Simulation summary

tetragonal silicon disulfide ((110) in-plane biaxial strain of +1.6%) was studied in PET-OMAD-S+D3(BJ) (machine-learned potential), where its strain energy equals 2.196 meV/atom and its average in-plane normal stress (+ tensile, − compressive) equals 1.065 GPa.
Within r2SCAN+D3(BJ)-ATM, tetragonal CuK4CsO2Se (P4/mmm) (uniaxial [001] strain of +1.5%) is found to have a strain energy of 1.085 meV/atom and a uniaxial stress (+ tensile, − compressive) of 0.791 GPa.
Within LDA, monoclinic gold monosulfide (C2/m) ((100)-plane biaxial strain: -2.25%, cell clamped out of plane) (remark: doubtful: it relaxed to a cell whose proportions differ from the given one's by over 8%) is found to have a strain energy of 9.894 meV/atom and an average in-plane normal stress (+ tensile, − compressive) of -3.949 GPa.
zinc-blende magnesium selenide (F-43m) ((001) in-plane biaxial strain of +1.6%) was studied in SOGGA11 (remark: doubtful: the cells may be in different spin or electronic states, so their differences needn't come from the stated change), where its strain energy equals -6.719 meV/atom and its average in-plane normal stress (+ tensile, − compressive) equals 0.450 GPa.